Computed values

## Re2Cr (0001) (#164), slab thickness = 6.6 Å
PBEsol results
remark: doubtful: it includes the strain energy of another functional's geometry
surface energy γ: 2.57 J/m^2

## YPtSb (F-43m), (110) surface, 11.5 Å film
PBE results
surface energy γ: 1.12 J/m^2

## PtNi3Al4 (100) (#65), slab thickness = 8.7 Å
r²SCAN results
remark: doubtful: it includes the strain energy of another functional's geometry
surface energy γ: 2.29 J/m^2

## SnGe2S3 (P3m1), (11-20) surface, 7.7 Å film
PBE results
remark: doubtful: it includes the strain energy of another functional's geometry
surface energy γ: 0.06 J/m^2

## Si3C2Ge (C2221), (110) surface, 9.1 Å film
PBE results
remark: doubtful: it includes the strain energy of another functional's geometry
surface energy γ: 1.17 J/m^2

## Cd2SeTe (11-20) (#160), slab thickness = 4.5 Å
PBEsol results
surface energy γ: 0.24 J/m^2

## TiN (titanium mononitride), (001) slab, slab thickness = 17.0 Å
PBE+rVV10L results
remark: doubtful: it includes the strain energy of another functional's geometry
surface energy γ: 1.57 J/m^2

## α-aluminium oxide (10-11) (#167), slab thickness = 6.0 Å
PBE results
surface energy γ: 1.10 J/m^2
experiment: Al2O3 (R-3c): mean surface energy = 1 J/m² (from equilibrium with liquid nickel, sessile drop)

## Mg3Sn (Pm-3m), (111) surface, 12.8 Å film
revPBE+D3(BJ) results
remark: doubtful: it includes the strain energy of another functional's geometry
surface energy γ: 0.92 J/m^2

## C7Si (11-20) (#156), slab thickness = 5.3 Å
r²SCAN results
remark: doubtful: it includes the strain energy of another functional's geometry
surface energy γ: 0.54 J/m^2

## Ga2AlNP2 (010) (#8), slab thickness = 5.5 Å
PBE results
surface energy γ: 0.85 J/m^2

## CdSb4 (001) (#14), slab thickness = 9.1 Å
PBE results
surface energy γ: 0.28 J/m^2

## IrAl3 (P63/mmc), (11-20) surface, 10.7 Å film
PBE results
surface energy γ: 1.20 J/m^2

## In2SeS (100) (#31), slab thickness = 4.0 Å
PBEsol+D3 results
remark: doubtful: it includes the strain energy of another functional's geometry
surface energy γ: 0.40 J/m^2

## LaRhGe3 (I4mm), (100) surface, 6.6 Å film
r2SCAN+rVV10 results
remark: doubtful: it includes the strain energy of another functional's geometry
surface energy γ: 1.22 J/m^2

## NiPt (11-20) (#187), slab thickness = 9.4 Å
vdW-DF-cx results
remark: doubtful: it includes the strain energy of another functional's geometry
surface energy γ: 2.60 J/m^2

## hcp Hf (P63/mmc), (10-10) surface, 13.7 Å film
PBEsol results
surface energy γ: 2.06 J/m^2

## CaTiO2Te (11-20) (#156), slab thickness = 5.5 Å
r²SCAN results
remark: doubtful: it includes the strain energy of another functional's geometry
surface energy γ: 0.38 J/m^2

## CdAl (10-10) (#166), slab thickness = 4.3 Å
PBEsol results
surface energy γ: 0.76 J/m^2

## RuNiGe4 (11-20) (#166), slab thickness = 8.1 Å
PET-OMat-S (machine-learned potential) results
surface energy γ: 0.90 J/m^2

## Ta2O5 (Cmmm), (010) surface, 12.9 Å film
LDA results
surface energy γ: 0.92 J/m^2

## Cd5S4Se (100) (#44), slab thickness = 8.3 Å
PBE results
remark: doubtful: it includes the strain energy of another functional's geometry
surface energy γ: 0.40 J/m^2

## half-Heusler NbRuSb (110), slab thickness = 4.4 Å
r²SCAN results
surface energy γ: 1.86 J/m^2

## HfZr2CN2 (110) (#107), slab thickness = 4.6 Å
SevenNet-l3i5 (machine-learned potential) results
surface energy γ: 1.28 J/m^2